DFT results

Crystal & Symmetry & Functional & Remark & Result \\
\hline
BaFe$_2$Se$_4$ & I4/m & r2SCAN & - & percent change of axes for 1 percent of volume (a) 0.34; percent change of axes for 1 percent of volume (c) 0.32 \\
Ag$_2$CdGeS$_4$ & I$\bar{4}$2m & r2SCAN & - & percent change of axes for 1 percent of volume (a) 0.34; percent change of axes for 1 percent of volume (c) 0.33 \\
P$_2$Te$_2$O$_9$ & Cc & r2SCAN & - & percent change of axes for 1 percent of volume (a) 0.19; percent change of axes for 1 percent of volume (b) 0.26; percent change of axes for 1 percent of volume (c) 0.50 \\
Ag$_2$In$_2$TeS$_3$ & C2 & r2SCAN+rVV10 & - & percent change of axes for 1 percent of volume (a) 0.32; percent change of axes for 1 percent of volume (b) 0.42; percent change of axes for 1 percent of volume (c) 0.24 \\
NiAs-type titanium monosulfide & - & r2SCAN & - & percent change of axes for 1 percent of volume (a) 0.41; percent change of axes for 1 percent of volume (c) 0.18 \\
AgHf$_2$(PO$_4$)$_3$ & R$\bar{3}$c & r2SCAN & - & percent change of axes for 1 percent of volume (a) 0.26; percent change of axes for 1 percent of volume (c) 0.48 \\
VO$_2$ (vanadium dioxide) & Imm2 & r2SCAN+U & - & percent change of axes for 1 percent of volume (a) 0.26; percent change of axes for 1 percent of volume (b) 0.37; percent change of axes for 1 percent of volume (c) 0.37 \\
Mn$_2$Au & I4/mmm & r2SCAN & - & percent change of axes for 1 percent of volume (a) 0.37; percent change of axes for 1 percent of volume (c) 0.27 \\
AgIn$_3$As$_2$Se$_2$ & P$\bar{4}$m2 & r2SCAN+rVV10 & - & percent change of axes for 1 percent of volume (a) 0.33; percent change of axes for 1 percent of volume (c) 0.35 \\
LaPd$_2$As$_2$ & I4/mmm & r2SCAN & - & percent change of axes for 1 percent of volume (a) 0.37; percent change of axes for 1 percent of volume (c) 0.25 \\
La2Ti2O7 & Cmc21 & r2SCAN & - & percent change of axes for 1 percent of volume (a) 0.03; percent change of axes for 1 percent of volume (b) 0.45; percent change of axes for 1 percent of volume (c) 0.51 \\
beta-tungsten monoboride & - & r2SCAN & - & percent change of axes for 1 percent of volume (a) 0.35; percent change of axes for 1 percent of volume (b) 0.31; percent change of axes for 1 percent of volume (c) 0.34 \\
YTi$_2$O$_5$ & Pmmn & r2SCAN+U & In frozen waves, with the same functional and other k-points, the mode nearest to the one at 781i cm⁻¹ lies at 708i, so that frequency is doubtful; In frozen waves, with the same functional and other k-points, the mode nearest to the one at 108i cm⁻¹ lies at 81i, so that frequency is doubtful; In frozen waves, with the same functional and other k-points, the mode nearest to the one at 69i cm⁻¹ lies at 81i, so that frequency is doubtful & percent change of axes for 1 percent of volume (a) 0.06; percent change of axes for 1 percent of volume (b) 0.37; percent change of axes for 1 percent of volume (c) 0.58 \\
breyite (CaSiO3) & P-1 & r2SCAN & - & percent change of axes for 1 percent of volume (a) 0.38; percent change of axes for 1 percent of volume (b) 0.36; percent change of axes for 1 percent of volume (c) 0.38 \\
InMoO$_4$ & Cmmm & r2SCAN+U & - & percent change of axes for 1 percent of volume (a) 0.33; percent change of axes for 1 percent of volume (b) 0.47; percent change of axes for 1 percent of volume (c) 0.20 \\
CaMn(CO$_3$)$_2$ & R$\bar{3}$ & r2SCAN+U & - & percent change of axes for 1 percent of volume (a) 0.19; percent change of axes for 1 percent of volume (c) 0.63 \\
TaOI$_2$ & C2/m & r2SCAN+rVV10 & - & percent change of axes for 1 percent of volume (a) 0.81; percent change of axes for 1 percent of volume (b) 0.06; percent change of axes for 1 percent of volume (c) 0.12 \\
B$_6$C & R$\bar{3}$m & r2SCAN & - & percent change of axes for 1 percent of volume (a) 0.28; percent change of axes for 1 percent of volume (c) 0.44 \\
SrPdAs & P6$_3$/mmc & r2SCAN & - & percent change of axes for 1 percent of volume (a) 0.21; percent change of axes for 1 percent of volume (c) 0.58 \\
Pd$_3$Se$_2$ & R32 & r2SCAN & - & percent change of axes for 1 percent of volume (a) 0.31; percent change of axes for 1 percent of volume (c) 0.39 \\
wolframite-type MgWO4 & P2/c & r2SCAN & - & percent change of axes for 1 percent of volume (a) 0.37; percent change of axes for 1 percent of volume (b) 0.38; percent change of axes for 1 percent of volume (c) 0.26 \\
CaZnOS (calcium zinc oxysulfide) & P6$_3$mc & r2SCAN & - & percent change of axes for 1 percent of volume (a) 0.28; percent change of axes for 1 percent of volume (c) 0.43 \\
Bi2O2Se & C2/c & r2SCAN+rVV10 & - & percent change of axes for 1 percent of volume (a) 0.64; percent change of axes for 1 percent of volume (b) 0.17; percent change of axes for 1 percent of volume (c) 0.23 \\
defect chalcopyrite manganese gallium selenide & - & r2SCAN & - & percent change of axes for 1 percent of volume (a) 0.39; percent change of axes for 1 percent of volume (c) 0.23 \\
clinopyroxene CaZnGe$_2$O$_6$ & C2/c & r2SCAN & - & percent change of axes for 1 percent of volume (a) 0.28; percent change of axes for 1 percent of volume (b) 0.49; percent change of axes for 1 percent of volume (c) 0.32 \\
Ti$_2$AlC & R3m & r2SCAN & - & percent change of axes for 1 percent of volume (a) 0.32; percent change of axes for 1 percent of volume (c) 0.37 \\
BaTi$_2$O$_5$ (barium dititanate) & C2 & r2SCAN & - & percent change of axes for 1 percent of volume (a) 0.20; percent change of axes for 1 percent of volume (b) 0.23; percent change of axes for 1 percent of volume (c) 0.55 \\
Ba6Mg7F26 & Immm & r2SCAN & - & percent change of axes for 1 percent of volume (a) 0.21; percent change of axes for 1 percent of volume (b) 0.26; percent change of axes for 1 percent of volume (c) 0.53 \\
NbP$_2$ (niobium diphosphide) & C2/m & r2SCAN & - & percent change of axes for 1 percent of volume (a) 0.27; percent change of axes for 1 percent of volume (b) 0.43; percent change of axes for 1 percent of volume (c) 0.32 \\
Ta2MoO6 & P-31m & r2SCAN+U & In frozen waves, with the same functional and other k-points, the mode nearest to the one at 556 cm⁻¹ lies at 501, so that frequency is doubtful & percent change of axes for 1 percent of volume (a) 0.18; percent change of axes for 1 percent of volume (c) 0.63 \\
Cd$_2$GeSiAs$_4$ & I$\bar{4}$ & r2SCAN+rVV10 & - & percent change of axes for 1 percent of volume (a) 0.30; percent change of axes for 1 percent of volume (c) 0.39 \\
YRhSi & Pnma & r2SCAN & - & percent change of axes for 1 percent of volume (a) 0.29; percent change of axes for 1 percent of volume (b) 0.23; percent change of axes for 1 percent of volume (c) 0.48 \\